DFT results

Bi5Fe2O12 [C2/m], (11-1) surface, ending in Bi over 3 O by r2SCAN meta-GGA => work function 4.8 eV
Ti3TaN [Pm-3m], (111) surface, ending in Ti3Ta over N by r2SCAN meta-GGA => work function 4.7 eV
Ba3MgIr2O9 [P63/mmc], (0001) surface, ending in BaO3 over Ir by r2SCAN meta-GGA => work function 4.0 eV
Ca5Pt2 intermetallic [C2/c], (001) slab, top layer half a layer of Ca, then Ca and CaPt by r2SCAN meta-GGA => work function 2.8 eV
Nb5Ge [Cmmm], (110) surface, ending in half a plane of Ge over Nb by r2SCAN meta-GGA => work function 4.3 eV
ErMoB4 (erbium molybdenum boride) [Pbam], (010) slab, top layer B, then B and Er by r2SCAN meta-GGA => work function 4.5 eV
MgZr6N (magnesium zirconium nitride) [P-1], (-112) slab, top layer 3 Zr, then MgN by r2SCAN meta-GGA => work function 3.5 eV
Gd2AlGe2 (gadolinium aluminum germanide) [C2/c], (100) slab, top layer half a layer of Al, then Ge by r2SCAN meta-GGA => work function 3.9 eV
EuPdCd intermetallic [Pnma], (100) slab, top layer Eu, then Cd by r2SCAN meta-GGA => work function 2.5 eV
La4AsS3 (101) surface [I4/mmm], top layer half a layer of LaS, then LaS and LaAs by r2SCAN+rVV10 => work function 2.1 eV
TiW intermetallic [Fd-3m], (111) slab, top layer Ti, then W by r2SCAN meta-GGA => work function 3.5 eV
PaPt5 intermetallic [F-43m], (110) slab, top layer half a layer of Pt, then PaPt3 by r2SCAN meta-GGA => work function 4.8 eV